At the r2SCAN on r2SCAN+rVV10 geometries level, a Sb atom (in I2Sb; bonded to 2 I, and to O of the surface) of the adsorbed product of the step O-H* + SbI3 → O-SbI2* + HI on α-cristobalite SiO2(101) with 4.9 single silanols per nm² (coverage 0.61 per nm²) (remark: the product may have lower forms; less sure, as electrons probably drifted into a level that the hole pulls down) shows a Q_Bader of Sb (final state, incl. core-hole charge) of 1.55 e and a core-hole-induced increase in the adsorbate's Bader electron count (overestimates CT) of 0.23.

At the r²SCAN level, Sb migration by the vacancy mechanism in Ir in Fm-3m (on Ir's site, paired with a vacancy of Ir) shows an antimony Bader net charge in the minimum-energy state of 0.97 e, a μ(Sb) in the lowest-energy state of 0 Bohr magnetons, a ground-state relaxation volume of -0.2 Å³ and a closest Sb-Ir contact in the lowest-energy structure of 2.68 Å.

According to r²SCAN, Sb migration by the interstitial mechanism in RhSi in Pnma (axes b < a < c) has a Bader charge on Sb at the saddle point of 0.48 e, a μ(Sb) at the transition state of 0 Bohr magnetons, a relaxation volume at the saddle point of 30.7 Å³, a shortest Sb-Rh interatomic distance at the saddle point of 2.47 Å and a shortest Sb-Si interatomic distance at the saddle point of 2.54 Å.

According to r²SCAN, vacancy-assisted antimony migration in cubic ruthenium aluminide in Pm-3m (occupying the Al lattice site, associated with a missing Al atom) (remark: a structure wasn't relaxed in its final electronic state) has a Bader charge on Sb at the saddle point of 0.66 e, a μ(Sb) at the transition state of 0 Bohr magnetons, a relaxation volume at the saddle point of 8.2 Å³ and a shortest Sb-Ru interatomic distance at the saddle point of 2.42 Å.